Simulation summary

compound & symmetry & theory & result & experiment \\
\hline
Tl2NdTbSe4 & P2/m, No. 10 & r²SCAN+rVV10 shifted to the HSE06 gap & static refractive index n(0) 2.74; ε_inf 7.48; index of refraction n for 589 nm light 3.00; birefringence Δn at long wavelengths 0.063; birefringence at 589 nm 0.081; threshold energy for direct absorption of 1 per micrometer 2.69 eV & - \\
Ca2SeI2 & R-3m, No. 166 & r²SCAN+rVV10 shifted to the HSE06 gap & static refractive index n(0) 2.05; ε_inf 4.21; index of refraction n for 589 nm light 2.12; birefringence Δn at long wavelengths 0.008; birefringence at 589 nm 0.010; Abbe number Vd 20 & - \\
Ra2GdNbO6 & Fm-3m & r²SCAN shifted to the HSE06 gap & static refractive index n(0) 2.08; ε_inf 4.34; index of refraction n for 589 nm light 2.13; Abbe number Vd 31; threshold energy for direct absorption of 1 per micrometer 4.44 eV; theoretical blueshift of the absorption onset from the bandgap 0.03 eV & - \\
C34H28O16 & P-1, No. 2 & r²SCAN+rVV10 shifted to the HSE06 gap & static refractive index n(0) 1.88; ε_inf 3.55; index of refraction n for 589 nm light 2.01; birefringence Δn at long wavelengths 0.579; birefringence at 589 nm 0.917; threshold energy for direct absorption of 1 per micrometer 1.64 eV & - \\
LaBiSe3 & Pnma, No. 62 & r²SCAN+rVV10 shifted to the HSE06 gap & static refractive index n(0) 3.42; ε_inf 11.7; index of refraction n for 589 nm light 4.28; birefringence Δn at long wavelengths 0.093; birefringence at 589 nm 0.173; threshold energy for direct absorption of 1 per micrometer 2.03 eV & - \\
RbNaPuCl6 & P-31c, No. 163 & r²SCAN+rVV10 shifted to the HSE06 gap & static refractive index n(0) 1.65; ε_inf 2.72; index of refraction n for 589 nm light 1.68; birefringence Δn at long wavelengths 0.035; birefringence at 589 nm 0.044; Abbe number Vd 26 & - \\
Cs2PtC2 & P-3m1, No. 164 & r²SCAN shifted to the HSE06 gap & static refractive index n(0) 2.46; ε_inf 6.06; birefringence Δn at long wavelengths 1.173; birefringence at 589 nm 4.523; threshold energy for direct absorption of 1 per micrometer 2.00 eV; theoretical blueshift of the absorption onset from the bandgap 0.07 eV & - \\
C5H8N12O5 & P-1, No. 2 & r²SCAN+rVV10 shifted to the HSE06 gap & static refractive index n(0) 1.82; ε_inf 3.33; index of refraction n for 589 nm light 1.88; birefringence Δn at long wavelengths 0.549; birefringence at 589 nm 0.616; Abbe number Vd 18 & - \\
KCaBeF5 & C2/c & r²SCAN shifted to the HSE06 gap & static refractive index n(0) 1.37; ε_inf 1.87; index of refraction n for 589 nm light 1.37; birefringence Δn at long wavelengths 0.013; birefringence at 589 nm 0.013; Abbe number Vd 110 & - \\
NaIrF5 & C2/c, No. 15 & r²SCAN shifted to the HSE06 gap & static refractive index n(0) 1.61; ε_inf 2.58; index of refraction n for 589 nm light 1.66; birefringence Δn at long wavelengths 0.014; birefringence at 589 nm 0.022; threshold energy for direct absorption of 1 per micrometer 2.39 eV & - \\
Tl3CeCl7 & Cm, No. 8 & r²SCAN+rVV10 shifted to the HSE06 gap & static refractive index n(0) 2.15; ε_inf 4.60; index of refraction n for 589 nm light 2.88; birefringence Δn at long wavelengths 0.084; birefringence at 589 nm 0.596; threshold energy for direct absorption of 1 per micrometer 1.96 eV & - \\
C7H8Br3N & P2_1/c, No. 14 & r²SCAN+rVV10 shifted to the HSE06 gap & static refractive index n(0) 1.87; ε_inf 3.50; index of refraction n for 589 nm light 1.94; birefringence Δn at long wavelengths 0.176; birefringence at 589 nm 0.216; Abbe number Vd 14 & - \\
RbCuH2F8 & C2/m, No. 12 & r²SCAN shifted to the HSE06 gap & static refractive index n(0) 1.75; ε_inf 3.08; index of refraction n for 589 nm light 1.92; birefringence Δn at long wavelengths 0.039; birefringence at 589 nm 0.087; threshold energy for direct absorption of 1 per micrometer 2.84 eV & - \\
GaPoBr & Pnnm & r²SCAN shifted to the HSE06 gap + SOC & static refractive index n(0) 2.80; ε_inf 7.84; index of refraction n for 589 nm light 3.38; birefringence Δn at long wavelengths 0.492; birefringence at 589 nm 1.030; threshold energy for direct absorption of 1 per micrometer 1.49 eV & - \\
NaAg2YCl6 & R3 & r²SCAN+rVV10 shifted to the HSE06 gap & static refractive index n(0) 1.81; ε_inf 3.27; index of refraction n for 589 nm light 1.84; birefringence Δn at long wavelengths 0.011; birefringence at 589 nm 0.011; Abbe number Vd 35 & - \\
Sr3Nb2VO9 & P-3m1, No. 164 & r²SCAN+U shifted to the HSE06 gap & static refractive index n(0) 2.81; ε_inf 7.91; index of refraction n for 589 nm light 1.40; birefringence Δn at long wavelengths 0.199; birefringence at 589 nm 1.694; threshold energy for direct absorption of 1 per micrometer 1.48 eV & - \\
CoMn(PO4)2 & P1, No. 1 & r²SCAN+U shifted to the HSE06 gap & static refractive index n(0) 1.97; ε_inf 3.88; index of refraction n for 589 nm light 2.16; birefringence Δn at long wavelengths 0.040; birefringence at 589 nm 0.128; threshold energy for direct absorption of 1 per micrometer 2.22 eV & - \\
Cu3Zn3Te2O12 & I2_13, No. 199 & r²SCAN shifted to the HSE06 gap & static refractive index n(0) 2.04; ε_inf 4.17; index of refraction n for 589 nm light 2.11; Abbe number Vd 17; threshold energy for direct absorption of 1 per micrometer 3.13 eV; theoretical blueshift of the absorption onset from the bandgap 0.22 eV & - \\
Cd3(SeO3)2(SeO4) & P2_1, No. 4 & r²SCAN shifted to the HSE06 gap & static refractive index n(0) 1.86; ε_inf 3.48; index of refraction n for 589 nm light 1.90; birefringence Δn at long wavelengths 0.083; birefringence at 589 nm 0.088; Abbe number Vd 36 & - \\
Rb6AuH3Cl2 & C2/m, No. 12 & r²SCAN+rVV10 shifted to the HSE06 gap & static refractive index n(0) 1.71; ε_inf 2.94; index of refraction n for 589 nm light 1.78; birefringence Δn at long wavelengths 0.020; birefringence at 589 nm 0.035; Abbe number Vd 14 & - \\
LiSrLaF6 & P3, No. 143 & r²SCAN shifted to the HSE06 gap & static refractive index n(0) 1.52; ε_inf 2.30; index of refraction n for 589 nm light 1.52; birefringence Δn at long wavelengths 0.002; birefringence at 589 nm 0.002; Abbe number Vd 110 & - \\
Tl2CdNpCl8 & P2/m & r²SCAN+rVV10 shifted to the HSE06 gap & static refractive index n(0) 1.89; ε_inf 3.56; index of refraction n for 589 nm light 1.95; birefringence Δn at long wavelengths 0.118; birefringence at 589 nm 0.148; threshold energy for direct absorption of 1 per micrometer 2.78 eV & - \\
Ba3AgBiO6 & R-3c & r²SCAN shifted to the HSE06 gap & static refractive index n(0) 2.04; ε_inf 4.16; index of refraction n for 589 nm light 2.10; birefringence Δn at long wavelengths 0.051; birefringence at 589 nm 0.060; Abbe number Vd 21 & - \\
K2CoF4 & C2/m & r²SCAN+U shifted to the HSE06 gap & static refractive index n(0) 1.45; ε_inf 2.11; index of refraction n for 589 nm light 1.46; birefringence Δn at long wavelengths 0.003; birefringence at 589 nm 0.003; Abbe number Vd 81 & - \\
bismuth zinc titanate & I4mm, No. 107 & r²SCAN shifted to the HSE06 gap + SOC & static refractive index n(0) 2.39; ε_inf 5.69; index of refraction n for 589 nm light 2.50; birefringence Δn at long wavelengths 0.158; birefringence at 589 nm 0.204; threshold energy for direct absorption of 1 per micrometer 3.56 eV & - \\
Sm3SbO3 & C2/m, No. 12 & r²SCAN shifted to the HSE06 gap & static refractive index n(0) 2.85; ε_inf 8.14; index of refraction n for 589 nm light 3.12; birefringence Δn at long wavelengths 0.559; birefringence at 589 nm 0.475; threshold energy for direct absorption of 1 per micrometer 1.58 eV & - \\
Li2TeS3 & P21/c & r²SCAN shifted to the HSE06 gap & static refractive index n(0) 2.68; ε_inf 7.16; index of refraction n for 589 nm light 3.18; birefringence Δn at long wavelengths 0.358; birefringence at 589 nm 0.849; threshold energy for direct absorption of 1 per micrometer 2.05 eV & - \\
CuRhF6 & R-3, No. 148 & r²SCAN shifted to the HSE06 gap & static refractive index n(0) 3.60; ε_inf 13.0; index of refraction n for 589 nm light 0.19; birefringence Δn at long wavelengths 0.484; birefringence at 589 nm 0.092; threshold energy for direct absorption of 1 per micrometer 1.09 eV & - \\
Eu(OH)I & C2/m & r²SCAN shifted to the HSE06 gap & static refractive index n(0) 1.89; ε_inf 3.56; index of refraction n for 589 nm light 1.96; birefringence Δn at long wavelengths 0.017; birefringence at 589 nm 0.012; threshold energy for direct absorption of 1 per micrometer 3.10 eV & - \\
trizirconium tetranitride & R-3m, No. 166 & r²SCAN shifted to the HSE06 gap & static refractive index n(0) 2.96; ε_inf 8.79; index of refraction n for 589 nm light 3.24; birefringence Δn at long wavelengths 0.245; birefringence at 589 nm 0.338; threshold energy for direct absorption of 1 per micrometer 2.21 eV & Zr3N4 (phase not stated): refractive index = 3.2 \\
SrGaAsO & P6_3mc, No. 186 & r²SCAN shifted to the HSE06 gap & static refractive index n(0) 2.60; ε_inf 6.78; index of refraction n for 589 nm light 3.02; birefringence Δn at long wavelengths 0.516; birefringence at 589 nm 0.957; threshold energy for direct absorption of 1 per micrometer 2.17 eV & - \\
Tl2BaO4 & Fd-3m, No. 227 & r²SCAN shifted to the HSE06 gap & static refractive index n(0) 2.16; ε_inf 4.66; index of refraction n for 589 nm light 2.29; threshold energy for direct absorption of 1 per micrometer 2.77 eV; theoretical blueshift of the absorption onset from the bandgap 0.93 eV; threshold energy for direct absorption of 10 per micrometer 3.28 eV & - \\